Within Boltzmann equation in PBEsol, monoclinic Ga₂Te₂S (space group Cc) (temperature: 300) is found to have an average lattice thermal conductivity at room temperature from the Boltzmann transport equation (PBEsol) of 3.28 W/m-K, a lattice thermal conductivity along the least conductive direction at room temperature (BTE, PBEsol) of 2.58 W/m-K, a PBEsol-BTE phonon thermal conductivity anisotropy factor (maximum/minimum) at room temperature of 1.62, a PBEsol-BTE average phonon linewidth normalized by frequency at room temperature of 1.27 % and a fraction of lattice thermal conductivity due to wave-like tunneling at room temperature from the Boltzmann transport equation with PBEsol of 1.93 %.

Within Boltzmann equation in PBEsol, tetragonal Zn₂AsI (space group I4̄2d) (temperature: 300) is found to have an average lattice thermal conductivity at room temperature from the Boltzmann transport equation (PBEsol) of 1.46 W/m-K, a lattice thermal conductivity along the least conductive direction at room temperature (BTE, PBEsol) of 1.41 W/m-K, a PBEsol-BTE phonon thermal conductivity anisotropy factor (maximum/minimum) at room temperature of 1.11, a PBEsol-BTE average phonon linewidth normalized by frequency at room temperature of 4.50 % and a fraction of lattice thermal conductivity due to wave-like tunneling at room temperature from the Boltzmann transport equation with PBEsol of 10.09 %.

Within Boltzmann equation in PBEsol, monoclinic CdBe₂Te₃ (space group Cc) (temperature: 300) is found to have an average lattice thermal conductivity at room temperature from the Boltzmann transport equation (PBEsol) of 8.05 W/m-K, a lattice thermal conductivity along the least conductive direction at room temperature (BTE, PBEsol) of 7.50 W/m-K, a PBEsol-BTE phonon thermal conductivity anisotropy factor (maximum/minimum) at room temperature of 1.17, a PBEsol-BTE average phonon linewidth normalized by frequency at room temperature of 0.68 % and a fraction of lattice thermal conductivity due to wave-like tunneling at room temperature from the Boltzmann transport equation with PBEsol of 0.94 %.

orthorhombic ZnGa₂GeN₄ (space group Pmn2₁) (temperature: 300, grain: 20) was studied in Boltzmann equation in PBEsol, where its average lattice thermal conductivity at room temperature from the Boltzmann transport equation (PBEsol) equals 92.60 W/m-K, its lattice thermal conductivity along the least conductive direction at room temperature (BTE, PBEsol) equals 89.20 W/m-K, its PBEsol-BTE phonon thermal conductivity anisotropy factor (maximum/minimum) at room temperature equals 1.09, its PBEsol-BTE average phonon linewidth normalized by frequency at room temperature equals 0.43 %, its fraction of lattice thermal conductivity due to wave-like tunneling at room temperature from the Boltzmann transport equation with PBEsol equals 0.23 % and its orientation-averaged lattice thermal conductivity κ_lat including grain-boundary scattering (d = 20 nm, T = 300 K, PBEsol-BTE) equals 9.67 W/m-K.

Within Boltzmann equation in PBEsol, Ag2In2Te3Se (space group C2) (temperature: 300) (remark: without scattering by electrons) is found to have an average lattice thermal conductivity at room temperature from the Boltzmann transport equation (PBEsol) of 1.92 W/m-K, a lattice thermal conductivity along the least conductive direction at room temperature (BTE, PBEsol) of 1.79 W/m-K and a PBEsol-BTE phonon thermal conductivity anisotropy factor (maximum/minimum) at room temperature of 1.11.

LaGaTe2 (space group P21/m) (temperature: 300) was studied in Boltzmann equation in PBEsol, where its average lattice thermal conductivity at room temperature from the Boltzmann transport equation (PBEsol) equals 1.54 W/m-K, its lattice thermal conductivity along the least conductive direction at room temperature (BTE, PBEsol) equals 1.47 W/m-K, its PBEsol-BTE phonon thermal conductivity anisotropy factor (maximum/minimum) at room temperature equals 1.10, its PBEsol-BTE average phonon linewidth normalized by frequency at room temperature equals 4.04 % and its fraction of lattice thermal conductivity due to wave-like tunneling at room temperature from the Boltzmann transport equation with PBEsol equals 8.67 %.